{"compound": "amorphous InGaZnO4", "system": "O atom (neighbours Zn at 1.88 Å (which has 4 O), Zn at 1.88 Å (3 O), In at 2.05 Å (5 O); 2.49 Å from the defect) at an O vacancy holding one H (charge +1; as H on metal; the missing O was bonded to 1 In, 1 Ga and 1 Zn; nearest metals Ga at 1.7 Å, Zn at 2.1 Å, In at 2.3 Å, Zn at 2.8 Å and Zn at 3.0 Å)", "method": "HSE06 ΔSCF on r2SCAN geometries", "remark": "not checked against measurements; a learned potential made the glass; without the cell's charged background, about 0.2 eV higher per unit of positive charge", "O 1s binding energy relative to the average for oxygen in the defect-free film [eV]": -0.23}
{"compound": "amorphous Al2O3 on an amorphous InGa3Zn2O8 substrate", "system": "O atom (bonded to 1 H at 0.99 Å, 1 Al at 1.83 Å and 1 Ga at 1.96 Å; bonded to the added H; at the interface) at an O vacancy with added 2 H (charge +4; 0.7 Å into the amorphous InGa3Zn2O8 from the interface) in a stack", "method": "PBEsol ΔSCF on HSE06 geometries", "remark": "atoms' shifts narrowly missed their lab check; one small model of the interface; includes a wider rearrangement of the stack; the passivant doesn't stay bonded at the defect", "ΔEB(O 1s) referenced to the average line position inside the a-InGa3Zn2O8 layer without the defect [eV]": 2.41, "O 1s initial-state shift with respect to the average binding energy in the interior of the amorphous InGa3Zn2O8 without the defect [eV]": 1.33, "O 1s binding energy shift arising from final-state effects, relative to the average line inside the amorphous InGa3Zn2O8 in the absence of the defect [eV]": 1.08}
{"compound": "a-Al2O3 (7.2 OH/nm²)", "system": "O atom (in CO2; bonded to C, and to Al of the surface) of reacted CO2 (turned into CHO3 (with OH from the slab, on Al)), coverage 0.90 per nm²", "method": "PBEsol ΔSCF on r2SCAN+rVV10 geometries", "remark": "not checked against measurements; one small patch, and a learned potential made the glass; the surface is metastable, as it has a lower form; other products may be lower", "O 1s binding energy minus that of O bonded to C in gaseous CO2 [eV]": -3.69}
{"compound": "α-cristobalite SiO2(101) with 4.9 Cl per nm²", "system": "O atom (bonded to Si and Cl of the surface) of reacted atomic O (turned into ClO (with Cl from the slab, on Si)), coverage 0.61 per nm²", "method": "PBEsol ΔSCF on r2SCAN+rVV10 geometries", "remark": "not checked against measurements; other products may be lower; less sure, as electrons probably drifted into a level that the hole pulls down", "O 1s CLS relative to O coordinated to 2 H in an isolated H2O molecule [eV]": -0.61}
{"compound": "SiO2 film on the Si(001) substrate", "system": "O atom (bonded to 2 Si at 1.62 to 1.63 Å with an angle of 128°; 2.9 Å from the defect's centre; 2.1 Å into the amorphous SiO2 from the interface) at an O dangling bond (backed by one Si) with F in place of the O (charge 0; 3.9 Å into the amorphous SiO2 from the interface) in a stack", "method": "r2SCAN ΔSCF on HSE06 geometries", "remark": "atoms' shifts narrowly missed their lab check; one small model of the interface", "defect-induced shift in the O 1s binding energy of the same atom [eV]": -0.27}
{"compound": "monoclinic HfO2(001) on amorphous SiO2", "system": "O atom (bonded to 3 Hf at 2.03 to 2.24 Å; 2.2 Å from the defect's centre; 2.9 Å into the monoclinic HfO2 from the interface) at an O vacancy (charge +2; 1.8 Å into the monoclinic HfO2 from the interface) in a stack", "method": "PBEsol ΔSCF on HSE06 geometries", "remark": "atoms' shifts narrowly missed their lab check; one small model of the interface; atoms move off their sites", "O 1s core-level shift relative to the mean binding energy inside the defect-free monoclinic HfO2 [eV]": 0.51, "initial-state component of the O 1s CLS vs. the mean line in the interior of pristine m-HfO2 [eV]": 0.59, "final-state binding-energy shift ΔE_final of O 1s w.r.t. the interior average of pristine monoclinic-phase HfO2 [eV]": -0.08}
{"compound": "bixbyite indium oxide", "system": "fluorine substituting for oxygen (FO), charge +1, atom: O with 4 In at 2.17 to 2.24 Å and 1 F at 2.76 Å, 2.8 Å from the defect", "method": "r2SCAN ΔSCF", "remark": "such values missed their lab check", "ΔEB(O 1s) relative to the perfect crystal [eV]": 0.59, "O 1s initial-state CLS vs. defect-free bulk [eV]": 0.61, "final-state contribution to the O 1s core-level shift relative to the perfect crystal [eV]": -0.02}
{"compound": "(0001) Al0.25Ga0.75N capped with Al2O3", "system": "O atom (bonded to 3 Al at 1.82 to 1.91 Å; 5.2 Å from the defect's centre; 1.4 Å into the amorphous Al2O3 from the interface at the N face (000-1) of Al0.25Ga0.75N) at an O vacancy (charge +2; 2.9 Å into the amorphous Al2O3 from the interface at the N face (000-1) of Al0.25Ga0.75N) in a stack", "method": "r2SCAN ΔSCF on HSE06 geometries", "remark": "atoms' shifts narrowly missed their lab check; one small model of the interface; the glass has partly ordered; includes a wider rearrangement of the stack; atoms move off their sites", "defect-induced shift in the O 1s binding energy of the same atom [eV]": 2.85}
{"compound": "amorphous indium gallium zinc oxide with an atomic ratio of In:Ga:Zn = 1:4:1", "system": "O atom (neighbours Ga at 1.83 Å (which has 5 O), Ga at 1.90 Å (3 O), Ga at 1.92 Å (5 O); 2.64 Å from the defect) at an O vacancy holding one H (charge -1; as H on metal; the missing O was bonded to 1 In and 2 Ga; nearest metals Ga at 1.4 Å, In at 1.9 Å, Ga at 2.1 Å, In at 3.4 Å and Ga at 3.5 Å)", "method": "LAK ΔSCF on r2SCAN geometries", "remark": "not checked against measurements; a learned potential made the glass; metals trap two of the electrons, and in HSE06 such forms are almost never as stable as charge +1; without the cell's charged background, about 0.2 eV higher per unit of positive charge", "O 1s binding energy relative to the average for oxygen in the defect-free film [eV]": -0.46}
{"compound": "amorphous Al2O3 on an amorphous SiO2 substrate", "system": "O atom (bonded to 4 Al at 1.75 to 2.28 Å; 2.1 Å from the defect's centre; 5.5 Å into the amorphous Al2O3 from the interface) at an O vacancy (charge +2; 4.4 Å into the amorphous Al2O3 from the interface) in a stack", "method": "r2SCAN ΔSCF on HSE06 geometries", "remark": "atoms' shifts narrowly missed their lab check; one small model of the interface; includes a wider rearrangement of the stack; not converged with the cell's size", "defect-induced shift in the O 1s binding energy of the same atom [eV]": 1.05}
{"compound": "monoclinic zirconia", "system": "nitrogen–hydrogen complex (N_O–H_i), charge 0, on the O site with 3 Zr at 2.05 to 2.16 Å, atom: O with 4 Zr at 2.13 to 2.28 Å and 1 N at 2.60 Å, 2.6 Å from the defect", "method": "HSE06 ΔSCF on r2SCAN geometries", "remark": "such values missed their lab check", "O 1s binding energy shift with respect to the corresponding site in the pristine bulk [eV]": -0.14, "ΔEB(O 1s) relative to the perfect-crystal O site average [eV]": 0.11}
{"compound": "MgO", "space_group": "Fm-3m", "system": "B on Mg's site, charge -1, atom: O with 5 Mg at 1.96 to 2.05 Å, 3.0 Å from the defect", "method": "r2SCAN ΔSCF", "remark": "such values missed their lab check", "ΔEB(O 1s) relative to the perfect crystal [eV]": -1.35, "O 1s initial-state CLS vs. defect-free bulk [eV]": -1.37, "final-state contribution to the O 1s core-level shift relative to the perfect crystal [eV]": 0.02}
{"compound": "amorphous SiO2 on β-Ga2O3(-201)", "system": "mean line of the regular O atoms inside the amorphous SiO2 in a stack", "method": "r2SCAN ΔSCF on HSE06 geometries", "remark": "one small model of the interface; includes this model's interface dipole", "O 1s photoemission peak shift on the binding-energy scale, measured from the mean position inside the β-Ga2O3 [eV]": 1.46}
{"compound": "monoclinic hafnium oxide", "space_group": "P2_1/c", "system": "magnesium–silicon complex (MgHf–SiHf), charge -2, atom: O with 1 Si at 1.64 Å, 1 Hf at 2.06 Å and 1 Mg at 2.08 Å, 1.6 Å from the defect", "method": "PBEsol ΔSCF on r2SCAN geometries", "remark": "such values missed their lab check", "O 1s binding energy shift with respect to the corresponding site in the pristine bulk [eV]": 0.15, "ΔEB(O 1s) relative to the perfect-crystal O site average [eV]": -0.09}
{"compound": "sandwich of non-crystalline HfO2 between TiN(001) slabs (oxygen content raised by 5.2 atoms per nm²)", "system": "O atom (bonded to 1 Al at 1.77 Å and 2 Hf at 2.12 to 2.16 Å; bonded to the added Al; 2.1 Å into the amorphous HfO2 from the electrode's outer plane) at Al on Ti's site (0.9 Å outside the electrode's outer plane) in a stack", "method": "PBEsol ΔSCF on r2SCAN geometries", "remark": "atoms' shifts narrowly missed their lab check; one small model of the interface; the stack has a lower, rebuilt form; includes a wider rearrangement of the stack; atoms move off their sites", "defect-induced shift in the O 1s binding energy of the same atom [eV]": 0.59, "initial-state contribution to the O 1s core-level shift relative to the same atom without the defect [eV]": -0.27, "final-state contribution to the O 1s core-level shift relative to the same atom without the defect [eV]": 0.86}
{"compound": "amorphous In-Ga-Zn oxide (In:Ga:Zn = 2:1:3)", "system": "O atom (of a hydroxyl; neighbours Zn at 2.03 Å (which has 4 O), In at 2.16 Å (5 O), In at 2.41 Å (6 O); H at 1.019 Å; 1.02 Å from the defect) at interstitial H (charge +1; as a hydroxyl; nearest metals Zn at 2.4 Å, Zn at 2.4 Å, In at 2.7 Å, In at 2.8 Å and In at 2.8 Å)", "method": "LAK ΔSCF on r2SCAN geometries", "remark": "a learned potential made the glass; without the cell's charged background, about 0.2 eV higher per unit of positive charge", "O 1s binding energy relative to the average for oxygen in the defect-free film [eV]": 0.99}